Simulation summary

formula & space group & system & method & remark & work function change relative to the clean surface [eV] \\
\hline
cubic copper & #225 & manganese as a solute on the (100) face, one terrace-adsorbed Mn atom per 7.6 Å of ledge, on an unreconstructed vicinal (9 $\bar{1}$ 1) face with ledges along [011] and terraces 11.4 Å across & PBEsol & converged only to about 0.04 eV & -0.43 \\